At the r2SCAN+rVV10 level, rhombohedral CaMgS4Sn2 (R-3m, no. 166) shows a volume per atom of 22 Å³/atom. At the HSE06 level, Ge2TeSe (R-3m) shows a total magnetic moment per atom of 0.0 μB per atom.